Computed values

| Formula | System | Functional | Remark | Result |
|---|---|---|---|---|
| w-Al$_{0.67}$Sc$_{0.33}$N(0001) capacitor (Mo(110) electrodes, shorted, V = 0) | 8 cation planes thick, ordered alloy with zigzag chains of the rarer cation, bcc Mo strained to fit the film, abrupt single-domain model, with Ta in place of the metal of the electrode's first plane at its top interface, at the top electrode | PBEsol on r2SCAN+rVV10 geometries | the same calculation in r2SCAN+rVV10 missed its lab check; includes any change in the interface's bonding | change in electron Schottky barrier height on polarization reversal (P away from minus toward the electrode) -0.62 eV |
| T-phase (P4mm) PbTiO$_{3}$ (001) layer between two grounded Pt (001) contacts | 17 cation planes thick, ending in PbO, fcc Pt strained to fit the film, abrupt single-domain model, with Ba in place of all the outermost cations at its top interface, at the bottom electrode | LDA on r2SCAN+rVV10 geometries | the same calculation in r2SCAN+rVV10 missed its lab check; carriers spilled into the film in r2SCAN+rVV10, so barriers and fields reflect a pinned band edge, not the interface; includes any change in the interface's bonding | change in electron Schottky barrier height on polarization reversal (P away from minus toward the electrode) 0.25 eV |
| a shorted capacitor of wurtzite Zn0.67Mg0.33O (0001) between Si-ended NiSi2(111) electrodes | 8 cation planes thick, ordered alloy with zigzag chains of the rarer cation, fluorite-type NiSi2 strained to fit the film, abrupt single-domain model | LDA on r2SCAN+rVV10 geometries | the same calculation in r2SCAN+rVV10 missed its lab check; carriers spilled into the film in r2SCAN+rVV10, so barriers and fields reflect a pinned band edge, not the interface; includes any change in the interface's bonding | change in electron Schottky barrier height on polarization reversal (P away from minus toward the electrode) 0.02 eV |
| shorted FeCAP made of (001)-oriented Pca21 Hf$_{0.5}$Zr$_{0.5}$O$_{2}$ and (100)-oriented, oxygen-terminated IrO$_{2}$ electrodes | 8 cation planes thick, ordered alloy, rutile IrO2 strained to fit the film, abrupt single-domain model, polarization counted from cubic fluorite, with 1/2 O added and 1/2 H added for each outermost cation at its top interface, at the bottom electrode | PBEsol on r2SCAN+rVV10 geometries | the same calculation in r2SCAN+rVV10 missed its lab check; sensitive to spin; includes any change in the interface's bonding | change in electron Schottky barrier height on polarization reversal (P away from minus toward the electrode) 1.84 eV |
| short-circuited Pt(111)/Hf$_{0.5}$Zr$_{0.5}$O$_{2}$(111)/Pt(111) capacitor with the film in the ferroelectric Pca2_1 phase | 6 cation planes thick, ordered alloy, fcc Pt strained to fit the film, abrupt single-domain model, polarization counted from cubic fluorite, with Y in place of all the outermost cations and 1/2 O removed for each outermost cation at its top interface, at the top electrode | RPBE on r2SCAN+rVV10 geometries | the same calculation in r2SCAN+rVV10 missed its lab check; an electrode reconstructed; includes any change in the interface's bonding | change in electron Schottky barrier height on polarization reversal (P away from minus toward the electrode) 0.61 eV |
| shorted FeCAP made of (001)-oriented Pca21 HfO$_{2}$ and (111)-oriented, nitrogen-terminated TaN electrodes | single-domain slab with 8 cation planes, rock-salt-structured TaN strained to match it, abrupt contacts, P = 0 for cubic fluorite | RPBE on r2SCAN+rVV10 geometries | the same calculation in r2SCAN+rVV10 missed its lab check; an electrode reconstructed; includes any change in the interface's bonding | change in electron Schottky barrier height on polarization reversal (P away from minus toward the electrode) -1.97 eV |
| short-circuited Ni(001)/Hf$_{0.5}$Zr$_{0.5}$O$_{2}$(001)/Ni(001) capacitor with the film in the ferroelectric Pca2_1 phase | idealized single-domain stack with sharp interfaces, ordered alloy film of 10 cation planes, its in-plane lattice imposed on cubic close-packed Ni, polarization taken as the change from cubic fluorite | LDA on r2SCAN+rVV10 geometries | the same calculation in r2SCAN+rVV10 missed its lab check; includes any change in the interface's bonding | change in electron Schottky barrier height on polarization reversal (P away from minus toward the electrode) -0.45 eV |
| wurtzite-phase Ga$_{0.67}$Sc$_{0.33}$N (0001) layer between two grounded Al-terminated RhAl (001) contacts | 8 cation layers thick, ordered alloy with zigzag minority-cation chains, CsCl-type RhAl strained to match the film, abrupt interfaces, single domain | spin-polarized r2SCAN+rVV10 on geometries relaxed without spin | the same calculation in r2SCAN+rVV10 missed its lab check; includes any change in the interface's bonding | change in electron Schottky barrier height on polarization reversal (P away from minus toward the electrode) -1.21 eV |
| wurtzite-phase AlN (0001) layer between two grounded Ti-terminated TiN (111) contacts | 8 cation planes thick, rock-salt TiN strained to fit the film, abrupt single-domain model, with 1/3 N removed for each outermost cation at its top interface, at the bottom electrode | r2SCAN+rVV10 | this method missed its lab check; sensitive to spin; includes any change in the interface's bonding | change in electron Schottky barrier height on polarization reversal (P away from minus toward the electrode) -0.36 eV; effective screening length λ$_{eff}$ -0.012 angstrom |
| short-circuited W(110)/Hf$_{0.5}$Zr$_{0.5}$O$_{2}$(001)/W(110) capacitor with a polar Pca2_1 film | 8 cation planes thick, ordered alloy, bcc W strained to fit the film, abrupt single-domain model, polarization counted from cubic fluorite, with Al in place of all the outermost cations and 1/2 O removed for each outermost cation at its top interface, at the bottom electrode | PBEsol with a finer k-mesh on r2SCAN+rVV10 geometries | the same calculation in r2SCAN+rVV10 missed its lab check; includes any change in the interface's bonding | change in electron Schottky barrier height on polarization reversal (P away from minus toward the electrode) -0.48 eV |